| Crystal | Case | Theory | d_min(H-W) [Å] | QTAIM (Bader) atomic charge of the H solute [e] | Expansion normal to the boundary relative to the clean boundary [Å] |
|---|---|---|---|---|---|
| H at the Σ5 (310)[001] symmetric tilt boundary in body-centred cubic W | interstitial solute, N/A = 6.3 nm⁻² | DFT (r2SCAN) | 1.95 | -0.45 | 0.05 |